Computed values

InAlSe2 (P-1), (010) surface, 20.2 Å film by LDA (remark: doubtful: it includes the strain energy of another functional's geometry) => surface energy σ 0.24 J/m²
La13Zn2 (P-1) by PBEsol => density of electronic states g(E) within roughly 0.4 eV on either side of the Fermi level 1.370 states/eV per atom
VTiO$_3$ (R$\bar{3}$, No. 148) by r2SCAN => maximum site-projected spin moment 2.002 μB
WAl$_3$Sc$_3$O$_{12}$ (R3, No. 146), neutral $\mathrm{O_{i}}$ defect, 38 atoms per supercell by r2SCAN => net spin magnetic moment per cell 2 μB
Sr$_4$N$_2$BrI (R$\bar{3}$m, No. 166), $\mathrm{P_{N}}$ defect, sublattice concentration 1/8 by r2SCAN => unit-cell edge length a 4.042 Å, lattice parameter c 45.29 Å, ⟨d$_{NN}$⟩ (dopant site, 6-fold coordination) 2.864 Å, lattice volume change on a per-atom basis 3.583 %
HfMg$_2$O$_4$ (C2/m, No. 12) by HSE06 => Mg–neighbour distance averaged over the 4 closest atoms 1.983 Å
Sn$_2$Pb$_3$Se$_5$, (010) slab, film thickness ~9 Å, {100}-oriented with respect to the parent cubic axes, Ge in place of the outermost Sn by HSE12+SOC => ionization potential (IP) 4.75 eV
(001) ScAsSe surface (Pnma, No. 62), 4.5 Å thick film by TASK => computed E$_g$ 0.71 eV
(010) Pd$_3$Te$_2$ surface (Ibam, No. 72), 5.5 Å thick film by HSE06 => density of electronic states g(E) within roughly 0.2 eV on either side of the Fermi level 0.553 states/eV per atom
CoYSb$_2$ (P4/nmm, No. 129) by HSEsol => net spin moment 0.44 Bohr magnetons per atom
InPd$_4$Sc$_2$Y (R$\bar{3}$m, No. 166) by MACE-MPA-0 (machine-learned potential) => volume 19.0 Å3/atom
(110) InPd$_2$Mn surface (Fm$\bar{3}$m, No. 225), 8.9 Å thick film by PBEsol (remark: doubtful) => degree of spin polarisation around E$_F$ -20.36 %
Zn$_3$Hg$_4$Te$_7$ (Cm, No. 8), $\mathrm{In_{Hg}}$ defect (site 4 of 4), sublattice concentration 1/12 by r2SCAN (remark: doubtful) => substitution energy 0.03 eV
Zn$_4$Cd$_2$S$_3$Se$_3$ (Pm, No. 6), $\mathrm{I_{Se}}$ defect (site 2 of 3), sublattice concentration 1/6 by r2SCAN => computed largest E$_g$ near the Fermi energy 1.339 eV, computed gap between the highest occupied and lowest unoccupied levels 0.000 eV
Fe5Co2Ni (R3m), Al substituting for Fe (site 2 of 5), 1 in 20 by MACE-MPA-0 (machine-learned potential) => substitution energy -1.04 eV
Pd$_4$LaSe$_2$ (P4$_2$/mnm, No. 136), $\mathrm{Te_{Se}}$ defect, sublattice concentration 1/8 by PBEsol => density of electronic states g(E) within roughly 0.4 eV on either side of the Fermi level 0.485 states/eV per atom